Calculations on a neutral native potassium interstitial in InKO2 in R-3m (28 atoms per supercell) with HSE06 yield a calculated widest gap near the Fermi level of 3.577 eV and a calculated gap between filled and empty levels of 0.000 eV. With PBEsol, we obtain for a tellurium substitutional on chlorine (6-fold site) in Cl2CsLi in P4/nmm (on 1 of 16 sublattice sites) a calculated widest gap near the Fermi level of 3.673 eV and a calculated gap between filled and empty levels of 0.000 eV.